1T-SnSSe, two-dimensional (2D) nanosheet, 3-layer stack by LDA (remark: doubtful) → CBM depth below vacuum 5.27 eV
β-GaSe, two-dimensional (2D) nanosheet, number of layers: 1 by r2SCAN+D3(BJ) → CBM depth below vacuum 3.49 eV; vs measured: GaSe (phase not stated): electron affinity 3.35 eV
TiSiC2 (P63mc), (11-20) surface, 8.0 Å film by PBEsol → CBM depth below vacuum 3.50 eV
roquesite (InCuS<sub>2</sub>), (110) facet, film thickness 7.9 Å by PBEsol → CBM depth below vacuum 4.51 eV; vs measured: InCuS2 (chalcopyrite, I-42d): electron affinity 4.04 eV
Al<sub>2</sub>GeSiO<sub>7</sub> (Cm), (010) facet, film thickness 3.9 Å by WC → CBM depth below vacuum 4.44 eV
Al<sub>6</sub>As<sub>4</sub>SbP (Cm), (010) facet, film thickness 18.4 Å by r2SCAN → CBM depth below vacuum 4.32 eV
r-BN (R3m), two-dimensional (2D) nanosheet, 3-layer stack by LDA (remark: doubtful) → CBM depth below vacuum 1.76 eV; vs measured: BN (cubic, F-43m): electron affinity -0.3 eV
ordered Hf<sub>0.5</sub>Zr<sub>0.5</sub>O<sub>2</sub> (Pc), (010) facet, film thickness 10.5 Å by PBE0@PBE → CBM depth below vacuum 2.26 eV
ordered ZnS<sub>0.5</sub>Se<sub>0.5</sub> (R3m), (11-20) facet, film thickness 7.8 Å by PBEsol → CBM depth below vacuum 3.69 eV
Pb2SSe (R-3m), (11-20) surface, 8.6 Å film by r2SCAN → CBM depth below vacuum 3.31 eV
BiSbSeTe<sub>2</sub>, two-dimensional (2D) nanosheet by HSE06 → CBM depth below vacuum 4.43 eV
α-cristobalite GeO<sub>2</sub>, (001) facet, film thickness 10.8 Å by rSCAN → CBM depth below vacuum 5.68 eV
GaAlN2 (P3m1), (11-20) surface, 4.7 Å film by HSE06@PBE → CBM depth below vacuum 3.51 eV
PtHfS<sub>4</sub> (P2/m), two-dimensional (2D) nanosheet, number of layers: 1 by HSE06@PBE (remark: doubtful: the cell's symmetry or starting geometry may have kept it from a lower structure) → CBM depth below vacuum 4.95 eV
Ga2AlP3 (P3m1), (11-20) surface, 3.9 Å film by WC → CBM depth below vacuum 3.62 eV
4H-Ge (P6<sub>3</sub>/mmc), (0001) facet, H-passivated thin film, t = 19.7 Å by HSEsol → CBM depth below vacuum 3.94 eV
zincblende GaAs, (110) facet, film thickness 12.1 Å by SCAN → CBM depth below vacuum 4.01 eV; vs measured: electron affinity 4.07 eV (single crystal, (110) face, photoelectric threshold minus gap)
SnPbTe<sub>2</sub> (P4/mmm), (110) facet, film thickness 19.4 Å by PW91 → CBM depth below vacuum 3.73 eV
monoclinic ZrO2 (P21/c), (001) surface, 10.6 Å film by PBEsol → CBM depth below vacuum 3.28 eV; vs measured: ZrO2 (phase not stated): electron affinity 2.5 eV
zinc-blende CdTe (F-43m), (110) surface, 9.2 Å film by HSE06@PBE → CBM depth below vacuum 3.54 eV; vs measured: CdTe (cubic, F-43m): electron affinity 4.28 eV
BiTlSeTe (R3m), (11-20) facet, film thickness 6.6 Å by PBEsol → CBM depth below vacuum 4.16 eV
CdSbS<sub>2</sub>Cl (Pnma), (001) facet, film thickness 19.2 Å by HSE06 → CBM depth below vacuum 4.31 eV
beta-Ge3N4 (P63/m), (0001) surface, 6.2 Å film by PBE+D3 → CBM depth below vacuum 5.19 eV
SnPbSeS, two-dimensional (2D) nanosheet by HSE06@PBE (remark: doubtful) → CBM depth below vacuum 2.55 eV
BiSbSe<sub>3</sub> (Pnma), (100) facet, film thickness 11.6 Å by HSE06@PBE (remark: doubtful: the k-points may have missed a band edge, or a crossing of bands) → CBM depth below vacuum 4.21 eV
zincblende Si<sub>0.5</sub>Ge<sub>0.5</sub>, (110) facet, H-passivated thin film, t = 3.9 Å by PBE → CBM depth below vacuum 2.83 eV
GeS, two-dimensional (2D) nanosheet by r2SCAN → CBM depth below vacuum 3.19 eV
ordered Sn<sub>0.5</sub>Ge<sub>0.5</sub>O<sub>2</sub> (P-42<sub>1</sub>m), (100) facet, film thickness 6.9 Å by PBE+D3(BJ) → CBM depth below vacuum 6.06 eV
TiHf<sub>2</sub>S<sub>3</sub>Se<sub>3</sub> (Cm), two-dimensional (2D) nanosheet, number of layers: 1 by vdW-DF → CBM depth below vacuum 5.52 eV
GeH, point defect V<sub>Ge</sub>[0] in a sheet, simulation box of 36 atoms by PBEsol → CBM depth below vacuum 4.61 eV
GaBNP (R3m), (11-20) facet, film thickness 6.4 Å by HSE06@PBE → CBM depth below vacuum 3.67 eV
diamond cubic Si (Fd-3m), (110) surface, 9.6 Å film, hydrogen-capped by HSE06 → CBM depth below vacuum 3.41 eV